With PBE0@PBE, we obtain for a (110)-cut slab of BaTe (~10 Å thick, outermost Ba replaced by Pb) a calculated bandgap of 1.95 eV. With DFT-PBE, we obtain for a substitutional mercury impurity at the aluminum site in tetragonal OsAl2 (space group I4/mmm) (-1.6% (001) epitaxial strain, dopant fraction 1/32) a unit cell dimension a of 3.133 Å, a cell parameter along the c axis of 8.517 Å, an average distance from the impurity site to the 14 nearest atoms of 2.857 Å and a change in average atomic volume of 0.908 %. With MACE-MPA-0 (machine-learned potential), we obtain for a neutral vacant barium site in MgCu2-type BaPd2 (in the barium-rich limit, using a cell of 24 atoms) an E_f of 1.50 eV. Calculations on the (100) surface plane of orthorhombic HgZn2SeTe2 (space group Imm2) (film 6.4 angstroms in thickness) with DFT-PBEsol yield a CBM depth below vacuum of 3.97 eV. With DFT-PBE, we obtain for triclinic In3Al4P5As2 (space group P1) a unit cell dimension a of 4.061 Å, a b lattice parameter of 7.051 Å and a cell parameter along the c axis of 12.20 Å. Calculations on tetragonal LiZrPt6 (space group P4/mmm) with PET-OMat-S (machine-learned potential) yield a V/N of 15.6 Å^3/atom. Calculations on a neutral Se-on-Ta antisite in TaMoSe4 (space group P-6m2) (24-atom cell) with PBE+D3(BJ) yield an average outward displacement of the defect's nearest neighbors of 0.112 Å and a displacement d_max of the most displaced host atom of 0.144 Å. Calculations on orthorhombic VW2CN2 (space group Amm2) with r2SCAN+rVV10 yield a DOS within ~0.2 eV of E_F of 0.330 states/eV per atom.